DFT results

We ran TM on orthorhombic SrLa3Te4 in Cmmm (remark: doubtful: it includes the strain energy of another functional's geometry) and found that its E_form is -1.67 eV/atom. We ran PET-OMat-S (machine-learned potential) on rhombohedral Sn2Si5 in R3m and found that its E_form is 0.14 eV/atom. When Zr3Pd2Ni2Bi2P2 in Pm is calculated with r2SCAN, the E_form is -0.73 eV/atom. When cubic CrMn2Pt in Fm-3m is calculated with PET-OMat-S (machine-learned potential), the E_form is -0.14 eV/atom. When triclinic In3GaTeSe2S in P1 is calculated with SOGGA11 (remark: doubtful: it includes the strain energy of another functional's geometry), the E_form is -0.40 eV/atom. We ran PET-OMat-S (machine-learned potential) on trigonal Ni4CuIn5 in P3m1 and found that its E_form is 0.12 eV/atom. We ran MACE-MPA-0 (machine-learned potential) on orthorhombic Ag3BiO4 in Aem2 (remark: doubtful) and found that its E_form is -0.51 eV/atom. When monoclinic CaWO4 (calcium tungstate) in P2/c is calculated with HSE06, the E_form is -2.65 eV/atom. In experiments on CaWO4 (I41/a), the formation enthalpy is -381.5 kcal/mol (298 K, hydrogen reduction equilibrium). We ran r2SCAN on orthorhombic Hf2TaC2N in Imm2 and found that its E_form is -1.27 eV/atom. When rhombohedral Sc3Y2Al2N7 in R3m is calculated with PBEsol, the E_form is -1.66 eV/atom. We ran HSE06 on orthorhombic La4GePTe2 in Imma (Imma configuration, 46% heteroatomic pairs) (remark: doubtful: it includes the strain energy of another functional's geometry) and found that its E_form is -1.70 eV/atom. When monoclinic KBe4As2P in C2/m is calculated with TM, the E_form is -0.22 eV/atom. We ran r²SCAN+D3(BJ) on hexagonal W3TaS8 in P-6m2 (remark: doubtful: it includes the strain energy of another functional's geometry) and found that its E_form is -1.07 eV/atom. When monoclinic In2Ga4PSb5 in Cm is calculated with r2SCAN, the E_form is -0.24 eV/atom. We ran AM05 on tetragonal La3Ni2S6 in I4/mmm (remark: doubtful: it includes the strain energy of another functional's geometry) and found that its E_form is -1.47 eV/atom. We ran PBEsol on tetragonal BaSrCa4P2Bi2 in I4mm and found that its E_form is -0.98 eV/atom.